Calculated properties

PBEsol on HSE06 geometries run on monoclinic ZrO2, Y_Zr-N_O pair, charge +1, spin 1/2, on the O site with 3 Zr at a mean 2.09 Å, about C1 symmetry, nucleus: Zr with 7 O at 2.04 to 2.30 Å, 3.14 Å from the atom with the most spin finished: e²qQ/h (⁹¹Zr) = -35.6 MHz, net unpaired spin inside the atomic Voronoi polyhedron = 0.014 electrons
HISS run on Si on Ga's site with added H near the interface of Si3N4 on the polar faces of GaN, 0.8 Å from the Si3N4/Ga-face GaN(0001) interface (interface 1), on the GaN side (remark: one site in one model; its depth differs with its charge; not checked against measurements) finished: energy gain upon attaching an isolated hydrogen atom with the electron chemical potential at the VBM of GaN = 5.20 eV, H binding energy relative to the gas-phase atom (positive when bound, EF midway between the VBM and CBM of GaN) = 3.17 eV
PBE0-D3(BJ)/SMD//B3LYP-D4 with no outer waters run on the aqueous conversion of [Zr(C6H5O)(OH)3(H2O)2] (distorted octahedral, singlet, ligand bound by 1 phenolic O) to [Zr(C6H5O)(OH)3(H2O)] (trigonal bipyramidal, singlet, ligand bound by 1 phenolic O), balanced by liquid water; ligand, in any protonation state: phenolate (remark: not checked against measurements) finished: standard Gibbs energy change at 25 °C = 14.6 kJ mol⁻¹
r²SCAN+rVV10 run on polar orthorhombic ZrO2 (Pca2₁) with N on 3.12% of anion sites, charge-compensated by vacancies on 1.56% of O sites, (111) thin film, ε_biaxial = -2%, Zr32O61N2 supercell, coherent switching via Pbcm with oxygen passing through the cation layers finished: V‡ per cation site = 32.75 Å3, theoretical band gap (at the transition state) = 3.06 eV
DFT (LDA) run on bilayer of GaSe-type Ga2SSe (S-Ga-Ga-Se from the bottom) on PtSe2 in AbC CaaC stacking, stacking sequence read from the bottom up, capital letters denote anions, lattice-matched by strain (remark: not checked against measurements) finished: energy relative to AbC AbbA stacking = 75.79 meV per unit cell, vdW gap d_vdW (atomic plane to atomic plane) = 3.717 Å, out-of-plane potential difference (top minus bottom, in vacuum) = 293.9 mV
transition-state theory with Eckart tunneling on PBE0-D3(BJ)//ωB97X-D3(BJ) run on gas-phase abstraction Ir(acac)(cod) + CH3 → Ir(cyclo[CH2CH2CHCHCH2CHCHCH])(acac) + CH4, acac: acetylacetonate, cod: 1,5-cyclooctadiene (remark: not checked against measurements) finished: log10 rate constant (cm3 molecule-1 s-1, 100 °C, high-P limit) = -15.4, log10 rate constant (cm3 molecule-1 s-1, 200 °C, high-P limit) = -15.0, log10 rate constant (cm3 molecule-1 s-1, 300 °C, high-P limit) = -14.6, log10 rate constant (cm3 molecule-1 s-1, 400 °C, high-P limit) = -14.4
optB88-vdW on rev-vdW-DF2 geometries run on bare Cu(100), ordered monolayer of the amine C6H7N (R-NH2 → RNH2*, R = phenyl) (remark: not checked against measurements; a small difference, which magnifies errors; at one density or more, not every molecule is bonded to the surface) finished: incremental reaction energy per added molecule (3.94 → 4.51 nm⁻², negative if exothermic) = -1.1 eV, incremental reaction energy per added molecule (4.51 → 5.26 nm⁻², negative if exothermic) = -0.3 eV
HSE06+D3(BJ)//r²SCAN+rVV10 run on In_4/ML-MoTe2 (ML = monolayer), no chemical reaction with the support (remark: the same calculation in r2SCAN+rVV10 missed its lab check) finished: E_upright/heaped − E_flat = 0.70 eV
RPA@PBEsol//r²SCAN+rVV10 run on initially bare Si0.5Ge0.5(100)-p(2×2) with buckled dimers after adsorption of 9.8 Br per nm², reaction 1/2 Br2(g) → Br(surface), lateral cell area of 1.23 nm² (remark: r2SCAN+rVV10 missed its lab check on metals; a rebuilt layer, which a real surface needn't reach; one random arrangement of the alloy) finished: integral reaction energy at this coverage, averaged from zero coverage = -1.67 eV
LAK on r²SCAN geometries run on MgZnO2 (Pmc21) with Mo on 3.12% of the Zn sites (6.6×10²⁰ cm⁻³), ordered alloy, periodic array of neutral dopants, at the undoped r2SCAN lattice, site symmetry 1, no spin-orbit coupling (remark: not checked against measurements; another form is close in energy, and other methods may prefer it) finished: average energy above EV of the second-lowest majority-spin Mo d-derived level in the CB = 4.91 eV, bottom of the second-lowest majority-spin Mo d level in the conduction band above the valence band edge = 4.59 eV, upper edge of the second-lowest majority-spin Mo d resonance in the conduction band relative to the VBM = 5.23 eV, occupation of the second-lowest resonant Mo d level in the conduction band, spin-majority channel = 0.0 %, Mo character of the second-lowest majority-spin Mo d resonance in the conduction band = 36 %
DFT-PBEsol run on diffusion of the interstitial N along the (011) twin boundary in MnP-type NiSi (remark: not checked against measurements; some host atoms leave their sites in the lowest form) finished: [100] migration barrier = 1.06 eV, [01-1] migration barrier = 1.06 eV, migration barrier along the easiest direction, referenced to bulk = 0.33 eV, migration barrier in the easiest direction minus the bulk's, plus the segregation energy = -0.09 eV
B3LYP-D4/C-PCM with no outer waters run on [V(C6H4O2)(H2O)4]⁺ in aqueous solution, octahedral, triplet, ligand bound by 2 phenolic O; ligand, in any protonation state: catecholate finished: V–O bond length to the phenolic donor = 1.926 Å, shortest V–O(aqua) bond length = 2.078 Å, longest V–water bond distance = 2.118 Å
rev-vdW-DF2 run on HfH(NH2)CpCl adsorbed on Hf/N-terminated HfN(100) finished: longest C–C bond in the adsorbed species = 1.43 Å, d_Hf–Cl of the adsorbed species = 2.60 Å, d_Hf–H of the adsorbed species = 1.99 Å, d_Hf–N of the adsorbed species = 2.25 Å
DD-PBE0 on HSE06 geometries run on baddeleyite-type HfO2, In_Hf-F_O pair, charge +1, spin 1/2, on the O site with 3 Hf at a mean 2.08 Å, about C1 symmetry, nucleus: Hf with 7 O at 2.04 to 2.26 Å, 2.26 Å from the atom with the most spin (remark: the isotropic part lacks core polarization) finished: isotropic component of the ¹⁷⁷Hf hyperfine tensor = -12.8 MHz, dipolar ¹⁷⁷Hf hyperfine coupling constant T (A∥ = a_iso + 2T) = -0.60 MHz
optB88-vdW//rev-vdW-DF2 run on CH3* → CH2* + H*, Al/Cu-terminated θ-CuAl2(101) (remark: not checked against measurements) finished: energy of reaction with all species adsorbed separately = 0.60 eV
RPBE//r²SCAN+rVV10 run on H/Ag(111) with 13.9 H atoms nm⁻² adsorbed on the originally clean surface, removal of one surface atom as Ag(g), lateral cell area of 0.86 nm² (remark: not checked against measurements; an upper bound) finished: minimum removal energy over the sites sampled, any ligands coming from the surface = 2.14 eV
r²SCAN+rVV10 run on MoF6 adsorbed on the bare (111) facet of Al, coverage 0.91 per nm², reacted: split into MoF4 (on Al) and 2 × F (on Al), 2 Mo-F bonds opened (remark: this method missed its lab check; other products may be lower) finished: reactive adsorption energy from the gas (negative if exothermic) = -4.00 eV
DD-PBE0 on HSE06 geometries run on HfSiO4 (I41/amd), F on O's site next to La on Hf's site, charge -1, spin 1/2, about Cs symmetry, nucleus: Si with 3 O at 1.64 to 1.65 Å and 1 F at 1.85 Å, with the most spin (remark: this charge is never the stable one) finished: net unpaired spin inside the atomic Voronoi polyhedron = 0.412 electrons
r²SCAN with semicore states run on amorphous In-Ga-Zn oxide (In:Ga:Zn = 1:2:1), O atom (bonded to 1 In and 2 Ga at 1.84 to 2.41 Å), defect-free, quenched sample 5 (remark: such values missed their lab check; a learned potential made the glass) finished: ¹⁷O C_Q = 5.47 MHz
rev-vdW-DF2 run on pristine (0001) face of the α polymorph of Al2O3, ordered monolayer of the carboxylic acid C12H25NO2 (R-COOH → RCOO* + H*, R = 11-aminoundecyl, H* on a surface anion), molecular coverage 5.11 nm⁻², 1 per periodic cell (remark: this kind of calculation missed its lab check) finished: adlayer thickness from the outermost atom of the uncoated surface to that of the adsorbates, disregarding hydrogen = 15.9 Å
r²SCAN+rVV10 run on Ga- and V-codoped o-ZrO2 (Pca2₁), Ga at 3.12% and V at 3.12% of the cation sublattice, 0 GPa, Zr30GaVO64 quasirandom supercell, single configuration (remark: not checked against measurements) finished: polycrystalline bulk modulus in the Hill approximation = 191 GPa, arithmetic mean of the Voigt and Reuss shear moduli = 96 GPa
harmonic transition-state theory on rev-vdW-DF2 run on reaction Ru(EtCp)2* → Ru(cyclo[C(CH2CH3)CCHCHCH])(EtCp)* + H* on Ru(10-15) precovered with 1.2 (EtCp) per nm², simulation cell of 1.69 nm² in the surface plane (remark: this method missed its lab check on clean surfaces' barriers; may be too fast, as any rise to the separated fragments isn't counted) finished: log10 of the reactive sticking coefficient at 300 °C, neglecting site blocking by the layer = 0.0
hybrid DFT (HSE06) run on beta-Si3N4 (P6_3/m), H_i-V_Si pair, total magnetic moment 0 μB for q = -1 and 1 μB for q = -2, metastable configuration at q = -2 (remark: a lower electronic state was found; one charge is never the lowest (negative U); the carrier moves to other atoms on the way, and a lower barrier may exist; one vibration describes it poorly; such barriers missed their lab check, and real ones can be far lower) finished: classical electron capture barrier at charge -1 from the configuration coordinate diagram = 0.00 eV, nonradiative electron capture barrier in the Marcus approximation, charge state -1 before capture = 0.01 eV
G0W0@ωB97X-D3(BJ)//ωB97X-D3(BJ) run on gaseous GeOBr, name: bromooxogermanium (remark: not checked against measurements) finished: binding energy of the occupied level numbered 7 from the HOMO, degenerate sets counted once = 12.4 eV, binding energy of the occupied level numbered 8 from the HOMO, degenerate sets counted once = 13.6 eV, binding energy of the occupied level numbered 9 from the HOMO, degenerate sets counted once = 16.2 eV, binding energy of the occupied level numbered 10 from the HOMO, degenerate sets counted once = 16.9 eV, binding energy of the occupied level numbered 11 from the HOMO, degenerate sets counted once = 24.7 eV, binding energy of the occupied level numbered 12 from the HOMO, degenerate sets counted once = 28.0 eV